Simulation summary

CdI2-type MgI2 (space group P-3m1), +1.12% shear strain between [1-100] and [11-20] by LDA → calculated direct band gap 3.591 eV
F7 Fe1 Rb1 V1 (space group Cmcm) by PBE+U → atomic volume 14.2 Å³/atom